Simulation summary

DFT-r2SCAN predicts that a Ta3Hf gate on amorphous HfO2 (remark: a learned potential made the glass; this method failed a lab check: effective work function on HfO₂) has an effective work function of 3.57 eV.

r²SCAN+rVV10 predicts that Ti-terminated PbTiO3(100) covered by Sb(0001) (remark: this method failed a lab check: a work of adhesion's change between two substrates) has a work of separation of 0.440 J/m2, a work of adhesion (capped at twice the metal surface energy) of 0.435 J/m2 and a wetting angle θ of 63.4 deg.

r²SCAN+rVV10 gives a WSe2/HfS2 van der Waals heterostructure a binding energy between the layers of 15.7 meV/Å², a d_interlayer of 3.46 Å and an interface dipole of -0.0663 eV.

HSE06 + SOC predicts that GaN/In0.0625Al0.5625Ga0.375N on GaN(10−10) has a conduction band offset ΔEc (positive if lower in GaN) of 0.371 eV, a computed Eg(GaN) of 3.22 eV and a computed Eg(In0.0625Al0.5625Ga0.375N) of 3.81 eV.

HSE06 + SOC predicts that GaSb/In0.8125Ga0.1875As0.4375Sb0.5625 on GaSb(001) has a conduction band offset ΔEc (positive if lower in GaSb) of -0.573 eV, a valence band offset ΔEv (positive if lower in In0.8125Ga0.1875As0.4375Sb0.5625) of 0.0913 eV, a computed Eg(GaSb) of 0.589 eV and a computed Eg(In0.8125Ga0.1875As0.4375Sb0.5625) of 0.107 eV.

r²SCAN+rVV10 predicts that Bi2GeTe4(0001) (R-3m)/Cs2SnCl6(111) (Fm-3m) has a work of separation of 0.198 J/m2, a shortest interatomic distance across the interface of 3.71 Å and an interface dipole of 0.187 eV.

r²SCAN+rVV10 with HSE06 band edges gives PbTiO3(100) (P4mm) on top of AgCuS(110) (Cmcm), coincidence cell 2 a valence band offset ΔEv (positive if lower in AgCuS) of -1.88 eV and a conduction band offset ΔEc (positive if lower in AgCuS) of -0.150 eV.

r²SCAN+rVV10 predicts that SrRuO3(100) (Pnma)/BP(110) (F-43m) has a shortest interatomic distance across the interface of 1.42 Å and an interface dipole of -0.511 eV.